First-principles data

Formula  Symmetry  System  Functional  Remark  Result
C₂Sc₃  P-3m1, no. 164  -  PBEsol  -  volume per atom 16 Å³/atom
ordered Ga₀.₅Al₀.₅Sb  P3m1, no. 156  -1% uniaxial strain along [0001]  HSE06  -  volume per atom 29 Å³/atom
BaCd₂LaZn₂  P-3m1, no. 164  -  HSE06  -  calculated bandgap 0.0 eV
ordered Cd₀.₈Zn₀.₂Te  R3m, no. 160  -  PET-MAD-S 1.6+D3(BJ) (machine-learned potential)  -  G_Hill 14.28 GPa; Hill-averaged Young's modulus 38.42 GPa; C11 63.50 GPa; C12 30.59 GPa; C13 27.93 GPa; C33 72.71 GPa
BaOSeZn  P3m1, no. 156  -  PET-MAD-S 1.6 (machine-learned potential)  -  volume per atom 23 Å³/atom
ordered Ga₀.₈Al₀.₂P₀.₂As₀.₈  R3m, no. 160  -  GFN1-xTB (tight binding)  without LO-TO splitting  top zone-centre optical mode 396 cm⁻¹
tetragonal SiS2  I-42d  +2.25% shear strain between [110] and [001]  PBEsol  -  strain energy per atom 1.104 meV/atom; shear stress component 0.725 GPa
CaLa₂NSi  P4/mmm, no. 123  -  rev-vdW-DF2  doubtful: it includes the strain energy of another functional's geometry  formation energy per atom -0.9 eV per atom